Relaxed structures from a DFT study of the reaction RhCl3* + H* → RhCl2* + HCl* on Al/Rh-terminated RhAl(110) precovered with 11.9 H per nm²

They can include metastable forms and reference structures, such as a clean host or a free molecule. Learned potentials proposed many of the starting structures, and made any amorphous part.

A slab (Al32H12Rh32), relaxed in rev-vdW-DF2 with the first 32 atoms held:
76
Lattice="10.3569 0 0 -3.4523 9.7646 0 0 0 22.5" pbc="T T F"
Rh 0.863 1.221 6
Al 3.452 1.221 6
Rh 6.042 1.221 6
Al 8.631 1.221 6
Al 0 3.662 6
Rh 2.589 3.662 6
Al 5.178 3.662 6
Rh 7.768 3.662 6
Rh -0.863 6.103 6
Al 1.726 6.103 6
Rh 4.315 6.103 6
Al 6.905 6.103 6
Al -1.726 8.544 6
Rh 0.863 8.544 6
Al 3.452 8.544 6
Rh 6.042 8.544 6
Al 0 0 8.114
Rh 2.589 0 8.114
Al 5.178 0 8.114
Rh 7.768 0 8.114
Rh -0.863 2.441 8.114
Al 1.726 2.441 8.114
Rh 4.315 2.441 8.114
Al 6.905 2.441 8.114
Al -1.726 4.882 8.114
Rh 0.863 4.882 8.114
Al 3.452 4.882 8.114
Rh 6.042 4.882 8.114
Rh -2.589 7.324 8.114
Al 0 7.324 8.114
Rh 2.589 7.324 8.114
Al 5.179 7.324 8.114
Rh 0.87 1.23 10.245
Al 3.48 1.225 10.22
Rh 6.092 1.206 10.225
Al 8.64 1.22 10.238
Rh 7.797 3.642 10.199
Al -0.012 3.664 10.213
Rh 2.555 3.68 10.21
Al 5.165 3.657 10.229
Rh -0.89 6.119 10.227
Al 1.712 6.09 10.215
Rh 4.276 6.124 10.209
Al 6.879 6.085 10.219
Al -1.709 8.544 10.23
Rh 0.89 8.529 10.219
Al 3.463 8.54 10.219
Rh 6.047 8.552 10.252
Rh 6.008 4.858 12.213
Al 5.199 0.007 12.329
Al 1.778 2.439 12.318
Rh 4.306 2.39 12.279
Rh 0.837 4.853 12.318
Al 8.568 4.872 12.334
Rh 2.576 7.272 12.328
Al -3.355 9.741 12.336
Rh -0.836 9.731 12.347
Rh 9.466 2.433 12.418
Al 6.835 2.494 12.408
Al 3.491 4.817 12.438
Al 0.008 7.311 12.387
Al 5.191 7.257 12.358
Rh 7.747 7.299 12.352
Rh 4.302 9.711 12.421
H 9.13 0.975 13.326
H 3.081 1.481 13.335
H 0.496 3.365 13.324
H 6.757 0.466 13.615
H 0.201 5.636 13.617
H -2.037 6.38 13.593
H 3.319 6.531 13.586
H 1.718 7.837 13.593
H 6.949 7.946 13.61
H 4.798 8.734 13.638
H 8.602 3.042 13.658
H -0.361 8.89 13.675
